First-principles data

crystal  space group  method  remark  result
RbMgPt4  Cmmm  r²SCAN  -  volume per atom 20 Å^3/atom
Cs2K2NiO4  Pmmn  r²SCAN  the magnetic order is undecided  net spin moment 0.4 μB per atom
rhombohedral double perovskite Sr2CrOsO6  -  r2SCAN+U  -  volume per atom 12 Å^3/atom
Mo4NiP  P4/mcc, #124  r²SCAN  -  volumetric mass density 9.40 g cm⁻³; energy relative to competing phases 105 meV/atom; E_coh 5.28 eV/atom; density of states at the Fermi level 0.65 per eV per atom
RbTa(PO4)2  R-3, #148  r²SCAN  -  net spin moment 0.0 μB per atom
Y4Ir7Ge6  Im-3m, #229  r²SCAN  -  formation energy from the elements -0.9 eV/atom
LaFe2Si2  I4/mmm, #139  GGA-PBE  -  volume per atom 16 Å^3/atom
Ba2CaAs2  Ibam, #72  GGA-PBE  -  energy relative to competing phases 19 meV/atom
Na5Mn4O10  P1, #1  r2SCAN+U  -  formation energy from the elements -1.9 eV/atom
Li2HfO3  C2/c, #15  r²SCAN  -  net spin moment 0.0 μB per atom
MnMoTeBr3  Pm  r2SCAN+U+rVV10  -  formation energy from the elements -0.8 eV/atom
NaErS2  R-3m, #166  HSE  4f levels left out  theoretical minimum direct band gap 4.12 eV
VCl2  Pbcm, #57  r2SCAN+U+rVV10  -  net spin moment 0.0 μB per atom
Y6Co6Ni16Al  Fm-3m, #225  r²SCAN  -  volume per atom 14 Å^3/atom
RbSb2O3Br  Fmm2, #42  r²SCAN  -  formation energy from the elements -1.6 eV/atom
RhSn2  Fm-3m, #225  r²SCAN  -  shear modulus 31 GPa; modulus of elasticity 86 GPa